Calculated properties

[hybrid DFT (HSE06)] Ta2Rh5Ni (Pbam), Fe substituting for Ni, 1 in 4 (remark: doubtful: it includes the strain energy of another functional's geometry): substitution energy = -0.85 eV
[hybrid DFT (HSE06)] A15 triniobium tin, Ti_{Nb}, 1 out of 24 (remark: doubtful: the cells may differ in a second way, such as a distortion that only some of them made, so their differences needn't come from the stated change): substitution energy = -0.13 eV
[hybrid DFT (HSE06)] ordered In0.5Al0.5Bi (I-42d), Sn_{In}, 1 out of 8 (remark: doubtful: it includes the strain energy of another functional's geometry): substitution energy = 0.71 eV
[PET-MAD-S 1.6 (machine-learned potential)] SiGe (Pmmn), Ga substituting for Si, 1 in 16: substitution energy = 0.03 eV
[rMS-RPBEl] V3Cr4 (R-3), Mn substituting for Cr (next to 8 Cr), 1 in 16 (remark: doubtful: it includes the strain energy of another functional's geometry): substitution energy = -0.22 eV
[DFT (PBEsol)] Ti3NTe (Cmcm), W_{Ti} (site 2 of 2), 1 out of 18: substitution energy = 2.19 eV
[DFT (PBEsol)] Nb3TiZr2N6 (P3m1), S_{N} (site 3 of 6), 1 out of 24: substitution energy = 2.87 eV
[DFT (PBEsol)] MgSr3N (R-3m), P_{N}, 1 out of 7: substitution energy = -0.64 eV